Formula & System & Theory & Remark & Result \\
\hline
N solute diffusion along the fcc-Rh Σ7 (321)/[-111] symmetric tilt GB & - & DFT-PBEsol & the same calculation in r2SCAN missed its lab check & E$_m$ of interstitial N along [-111] 0.73 eV; E$_m$ of interstitial N along [1-45] 0.85 eV \\
interfacial diffusion of N along the Ti-terminated Rh(111)–TiN(111) coincidence boundary & 16:13 surface unit cells, twist angle 13.9°, in-plane strain in TiN of -0.4% and -0.4% & DFT (r2SCAN) & this method missed its lab check; an idealized interface & E$_m$ of interstitial N along [-101] 2.10 eV; E$_m$ of interstitial N along [1-21] 2.10 eV \\
N diffusion along the (10-11)[1-210] symmetric tilt grain boundary in hcp Ru & - & DFT-PBEsol & the same calculation in r2SCAN missed its lab check & E$_m$ of interstitial N along [1-210] 0.96 eV; E$_m$ of interstitial N along [10-1-2] 1.76 eV \\